Computed values

compound & symmetry & method & result \\
\hline
Ti5Sn3S & P63/mcm & DFT-r2SCAN & plasma frequency 2.30 eV; root-mean-square Fermi velocity 2.36 ×10⁵ m/s; figure of merit ρ0λ 23.9 ×10⁻¹⁶ Ω m²; minimum unscreened plasma frequency 1.95 eV; maximum plasma frequency 2.88 eV; resistivity scaling figure of merit ρλ for the best axis 16.2 ×10⁻¹⁶ Ω m² \\
Y5Mg4Cu & P4/mmm, No. 123 & DFT-r2SCAN & first-neighbor distance r(Y–Cu) 3.06 Å; first-neighbor distance r(Y–Mg) 3.27 Å \\
V4As2N & Pbam, No. 55 & DFT-r2SCAN & principal EFG component Vzz at the As site -8.23 ×10²¹ V/m²; ηQ(As) 0.79; modulus of the arsenic nuclear quadrupole coupling e²Qq/h 61.9 MHz; maximum arsenic nuclear quadrupole resonance (NQR) frequency 34.0 MHz; principal EFG component Vzz at the N site -1.19 ×10²¹ V/m²; ηQ(N) 0.00 \\
Pa3Hg & P4/mmm, No. 123 & DFT-r2SCAN & average Pa Bader charge 0.35 e; average Hg Bader charge -1.06 e \\
Gd2Ge2O7 (gadolinium digermanate) & C2/m, No. 12 & DFT-r2SCAN & net magnetization 0.00 μB/atom \\
Tb2Ni2In & Cmmm, No. 65 & DFT-r2SCAN & 450 nm reflectance 50 %; 550 nm reflectance 52 %; 633 nm reflectance 57 %; 650 nm reflectance 58 % \\
LaRh4B4 & P42/n, No. 86 & DFT-r2SCAN & absorption cross section per particle volume (C_abs/V) for a small sphere immersed in water, 400 to 700 nm 13 μm²/μm³; absorption cross section per particle volume (C_abs/V) for a small sphere immersed in water, 700 to 1350 nm 4.8 μm²/μm³ \\
LaTaVGe2 & I-4m2, No. 119 & DFT-r2SCAN & first-neighbor distance r(Ta–Ge) 2.62 Å; first-neighbor distance r(V–Ge) 2.62 Å; first-neighbor distance r(La–Ge) 3.19 Å \\
La6BO6N3 & Cmcm, No. 63 & DFT-HSE06 & calculated electronic band gap 2.02 eV \\
Ca4MnN4 & Pnma, No. 62 & DFT-r2SCAN & effective mass of electrons 11.00 m_e \\
La3Pd7Ag2 & R-3m, No. 166 & DFT-r2SCAN & N(EF) 0.48 per eV per atom \\
C9H5N3 & P21/c, No. 14 & r2SCAN+rVV10 & energy separation between the two highest valence bands 0.00 eV \\